DFT results

Au4 Cs1 P2 Rb1 (I-4m2, tetragonal) by PBEsol → density 6.992 g/cm3, avg. NN distance rNN 2.688 angstrom, lattice parameter along the a axis 5.954 angstrom, unit cell dimension c 14.31 angstrom, average distance from the Cs site to its 20 nearest neighbors 4.218 angstrom
Li3 Nb1 S3 Te1 (R3m, rhombohedral) by r²SCAN (remark: without LO-TO splitting) → highest-frequency Γ mode without LO–TO splitting 477 cm⁻¹
Ga1 Ge1 Ir2 Sr2 (P4mm, tetragonal) by LDA → mean atomic volume 22 Å3/atom
Ca1 O6 Pb1 S1 (P312, trigonal) by r²SCAN → static εr 15